First-principles data

| Crystal | Case | Method | Remark | Energy of substitutional H above the most favourable H configuration there [eV] | Relative energy of interstitial H, referenced to the most stable H state there [eV] |
|---|---|---|---|---|---|
| H diffusion along the coincidence interface of Mo(110) with Ta-terminated WC-type TaN(0001) | matched at 15:14 surface cells, rotated by 0.4°, TaN strained by 1.4% and -0.7% | RPBE | the same calculation in r2SCAN missed its lab check; an idealized interface | 2.30 | 0.00 |
| H diffusion along the coincidence interface of Cu(111) with Ru(0001) | 13:12 coincidence cell, rotation angle 16.1°, Ru strained by -2.7% and -2.7% | DFT (PBEsol) | the same calculation in r2SCAN missed its lab check; an idealized interface | 0.10 | 0.00 |